First-principles data

Compound & Space group & experimental value & Theory & Result \\
\hline
Cs10CrO5(N3)5F & P1 & - & r²SCAN+rVV10 & calculated density 3.82 g/cm3; decomposition energy (negative if stable) 28 meV atom⁻¹; atomization energy per atom 4.00 eV atom⁻¹ \\
monoclinic AlBMnO$_{5}$ & P2$_{1}$/c, monoclinic & - & r²SCAN+U & calculated density 4.16 g/cm3; decomposition energy (negative if stable) 8 meV atom⁻¹ \\
Fe2O(PO4) & I41md & Fe2O(PO4) (Pnma): density 4.18 g/cm³ (single crystal, direct density measurement) & r²SCAN+U & calculated density 4.11 g/cm3; decomposition energy (negative if stable) 3 meV atom⁻¹ \\
triclinic CoN$_{4}$Sc$_{2}$V & P$\bar{1}$, triclinic & - & r²SCAN & calculated density 5.26 g/cm3; decomposition energy (negative if stable) 102 meV atom⁻¹; atomization energy per atom 5.90 eV atom⁻¹; DOS at E$_{F}$ 0.11 per eV per atom \\
CuInSe2 & P3m1 & CuInSe2 (I-42d): cohesive energy 3.239 eV per atom (heat of atomization); CuInSe2 (chalcopyrite, I-42d): density 5.77 g/cm³ & r²SCAN+rVV10 & calculated density 6.35 g/cm3; decomposition energy (negative if stable) 92 meV atom⁻¹; atomization energy per atom 3.49 eV atom⁻¹ \\
monoclinic Cu$_{4}$Nb & C2/m, monoclinic & - & r²SCAN & calculated density 8.96 g/cm3; decomposition energy (negative if stable) 61 meV atom⁻¹; atomization energy per atom 4.35 eV atom⁻¹; DOS at E$_{F}$ 0.42 per eV per atom \\
Nb3V2Mn7 & P4/mmm & - & r²SCAN & calculated density 7.09 g/cm3; atomization energy per atom 4.33 eV atom⁻¹; DOS at E$_{F}$ 0.41 per eV per atom \\
hexagonal GePdSc & P$\bar{6}$2m, hexagonal & - & r²SCAN & calculated density 7.25 g/cm3; decomposition energy (negative if stable) -59 meV atom⁻¹; atomization energy per atom 4.98 eV atom⁻¹; DOS at E$_{F}$ 0.59 per eV per atom \\